DFT results

compound; system; theory; remark; ΔE vs. wurtzite film [meV per formula unit]
layered hexagonal (held flat) AlN with Zr on 6.25% of the cation sites and compensating vacancies on 2.08% of the cation sites; clamped to the wurtzite phase's (0001) plane at -1% biaxial strain, one quasi-random Al44Zr3N48 cell; r2SCAN; not checked against measurements; 402.1
layered hexagonal (held flat) Al0.75Sc0.25N with Si on 6.25% of the cation sites and compensating vacancies on 2.08% of the cation sites; clamped to the wurtzite phase's (0001) plane at -1% biaxial strain, one quasi-random Al32Sc12Si3N48 cell; r2SCAN+rVV10; not checked against measurements; 348.5
layered hexagonal phase of GaN containing zinc at 8.33% and silicon at 8.33% of the cation sites, constrained to stay flat; clamped to the wurtzite phase's (0001) plane at 0% biaxial strain, one quasi-random Ga40Zn4Si4N48 cell; r2SCAN; not checked against measurements; 547.8
layered hexagonal (held flat) ZnO with Be on 25% of the cation sites; clamped to the wurtzite phase's (0001) plane at +1% biaxial strain, one quasi-random Zn36Be12O48 cell; r2SCAN; not checked against measurements; 198.4
layered hexagonal (held flat) AlN with Zn on 16.7% of the cation sites and Si on 16.7% of the cation sites; clamped to the wurtzite phase's (0001) plane at -2% biaxial strain, one quasi-random Al32Zn8Si8N48 cell; r2SCAN+rVV10; not checked against measurements; 632.9
layered hexagonal phase of AlN containing magnesium at 16.7% and titanium at 16.7% of the cation sites, constrained to stay flat; clamped to the wurtzite phase's (0001) plane at +2% biaxial strain, one quasi-random Al32Mg8Ti8N48 cell; HSE06 on r2SCAN+rVV10 geometries; not checked against measurements; 126.0
layered hexagonal phase of GaN containing calcium at 8.33% and hafnium at 8.33% of the cation sites, constrained to stay flat; clamped to the wurtzite phase's (0001) plane at 0% biaxial strain, one quasi-random Ga40Ca4Hf4N48 cell; r2SCAN+rVV10; not checked against measurements; 440.1
layered hexagonal phase of AlN containing magnesium at 25% and tantalum at 12.5% of the cation sites, constrained to stay flat; clamped to the wurtzite phase's (0001) plane at -3% biaxial strain, one quasi-random Al30Mg12Ta6N48 cell; r2SCAN; not checked against measurements; 460.4